| Compound | Case | Functional | Remark | Result |
|---|---|---|---|---|
| Ir(CH2CHCH2)3* + O* → Ir(CH2CHCH2)2(CH2CCH2)* + OH* over Ir(111) at an O precoverage of 7.4 per nm² | A = 1.61 nm² | rev-vdW-DF2 | the barrier may be too low, as DFT didn't follow the whole path | breaking C-H bond distance at the TS 1.39 Å; length of the forming H-O bond in the transition state 1.35 Å; transition-state imaginary-mode wavenumber with immobile slab atoms, sign dropped 1256 1/cm; net charge on the adsorbate at the saddle point (Bader partitioning) -0.09 e; ZPE correction to the forward barrier -0.17 eV |
| reaction Co(iPr-dad)2* → Co(CH3CH(CH3)NCHCNCH(CH3)CH3)(iPr-dad)* + H* on Si-terminated CoSi2(111) precovered with 16.1 Si per nm² | 1.49 nm² cell, iPr-dad: 1,4-diisopropyl-1,4-diazabutadiene | rev-vdW-DF2 | the barrier may be too high, as the path starts above the reactants' lowest state | breaking C-H bond distance at the TS 1.49 Å; transition-state imaginary-mode wavenumber with immobile slab atoms, sign dropped 978 1/cm; net charge on the adsorbate at the saddle point (Bader partitioning) -1.07 e; ZPE correction to the forward barrier -0.19 eV |
| reaction Rh(MeCp)(chd)* → Rh(cyclo[CH2CHCHCHCHCH])(MeCp)* + H* on Rh(211) precovered with 7.9 NH per nm² | 1.78 nm² cell, chd: 1,3-cyclohexadiene | rev-vdW-DF2 | the barrier may be too low, as DFT didn't follow the whole path | breaking C-H bond distance at the TS 1.67 Å; transition-state imaginary-mode wavenumber with immobile slab atoms, sign dropped 828 1/cm; net charge on the adsorbate at the saddle point (Bader partitioning) -0.42 e; ZPE correction to the forward barrier -0.27 eV |
| reaction Me-amd* → CH3NC(CH3)NCH2* + H* on Sc/Si-terminated ScSi(010) (axes c < a < b) | Me-amd: N,N'-dimethylacetamidinate | rev-vdW-DF2 | - | breaking C-H bond distance at the TS 1.84 Å; transition-state imaginary-mode wavenumber with immobile slab atoms, sign dropped 794 1/cm; net charge on the adsorbate at the saddle point (Bader partitioning) -1.33 e; ZPE correction to the forward barrier -0.22 eV |
| reaction CpH* → (Cp)* + H* on Al/Cu-terminated η2-CuAl(001) (axes b < c < a) | - | rev-vdW-DF2 | - | breaking C-H bond distance at the TS 1.70 Å; transition-state imaginary-mode wavenumber with immobile slab atoms, sign dropped 644 1/cm; net charge on the adsorbate at the saddle point (Bader partitioning) -1.45 e; ZPE correction to the forward barrier -0.17 eV |
| reaction Co(tmeda)Cl2* → Co(CH3N(CH2)CH2CH2N(CH3)CH3)Cl2* + H* on Co/Si-terminated CoSi(100) precovered with 5.1 CH3 per nm² | 1.56 nm² cell, tmeda: tetramethylethylenediamine | rev-vdW-DF2 | the barrier may be too low, as DFT didn't follow the whole path | breaking C-H bond distance at the TS 1.43 Å; transition-state imaginary-mode wavenumber with immobile slab atoms, sign dropped 621 1/cm; net charge on the adsorbate at the saddle point (Bader partitioning) -0.47 e; ZPE correction to the forward barrier -0.15 eV |
| reaction Mo((CH3)3CN)2Cl2* + O* → Mo(CH3C(CH2)(CH3)N)((CH3)3CN)Cl2* + OH* on Mo(110) precovered with 9.1 O per nm² | A = 1.75 nm² | rev-vdW-DF2 | - | breaking C-H bond distance at the TS 1.48 Å; length of the forming H-O bond in the transition state 1.18 Å; transition-state imaginary-mode wavenumber with immobile slab atoms, sign dropped 1186 1/cm; net charge on the adsorbate at the saddle point (Bader partitioning) -2.25 e; ZPE correction to the forward barrier -0.13 eV |
| surface reaction CH3C(C)C(CH)CH3_ads → CH3C(C)C(C)CH3_ads + H_ads on RuAl(110), Al/Ru termination | - | rev-vdW-DF2 | - | breaking C-H bond distance at the TS 1.54 Å; transition-state imaginary-mode wavenumber with immobile slab atoms, sign dropped 771 1/cm; net charge on the adsorbate at the saddle point (Bader partitioning) -1.46 e; ZPE correction to the forward barrier -0.11 eV |
| elementary step CH2CH* → CH2C* + H* on the Al/Cu-terminated θ-CuAl2(101) surface | - | rev-vdW-DF2 | the surface itself rearranges | breaking C-H bond distance at the TS 1.64 Å; transition-state imaginary-mode wavenumber with immobile slab atoms, sign dropped 1189 1/cm; net charge on the adsorbate at the saddle point (Bader partitioning) -1.45 e; ZPE correction to the forward barrier -0.20 eV |
| surface reaction CH3CCH2_ads → CH2CCH2_ads + H_ads on HfN(100), Hf/N termination | - | rev-vdW-DF2 | - | breaking C-H bond distance at the TS 1.62 Å; transition-state imaginary-mode wavenumber with immobile slab atoms, sign dropped 943 1/cm; net charge on the adsorbate at the saddle point (Bader partitioning) -1.32 e; ZPE correction to the forward barrier -0.16 eV |
| dissociation of adsorbed Ni(CH2CHCH2)2 into adsorbed Ni(CH2CHCH2)(CH2CHCH) and H on the I-covered, Si-terminated NiSi2(111) surface (5.2 I nm⁻²) | A = 1.15 nm² | rev-vdW-DF2 | - | breaking C-H bond distance at the TS 1.67 Å; transition-state imaginary-mode wavenumber with immobile slab atoms, sign dropped 570 1/cm; net charge on the adsorbate at the saddle point (Bader partitioning) -1.69 e; ZPE correction to the forward barrier -0.21 eV |
| the reaction Ni(iPr-dad)2* → Ni(CH3CH(CH3)NCHCHNC(CH3)CH3)(iPr-dad)* + H* on Al/Ni-terminated NiAl(110) precovered with 21.9 Ni per nm² | 1.64 nm² cell, iPr-dad: 1,4-diisopropyl-1,4-diazabutadiene | rev-vdW-DF2 | - | breaking C-H bond distance at the TS 1.70 Å; transition-state imaginary-mode wavenumber with immobile slab atoms, sign dropped 814 1/cm; net charge on the adsorbate at the saddle point (Bader partitioning) -0.55 e; ZPE correction to the forward barrier -0.20 eV |
| CH2CH* → C2H2* + H* on the Al-terminated Ni2Al3(10-11) surface | - | rev-vdW-DF2 | - | breaking C-H bond distance at the TS 1.81 Å; transition-state imaginary-mode wavenumber with immobile slab atoms, sign dropped 669 1/cm; net charge on the adsorbate at the saddle point (Bader partitioning) -2.40 e; ZPE correction to the forward barrier -0.11 eV |
| Rh(CH2CHCH2)(CO)2* → Rh(CH2CCH2)(CO)2* + H* on Si-terminated RhSi(011) (MnP type, b < a < c) with 7.6 I nm⁻² preadsorbed | A = 1.58 nm² | rev-vdW-DF2 | - | breaking C-H bond distance at the TS 1.96 Å; transition-state imaginary-mode wavenumber with immobile slab atoms, sign dropped 459 1/cm; net charge on the adsorbate at the saddle point (Bader partitioning) -0.48 e; ZPE correction to the forward barrier -0.24 eV |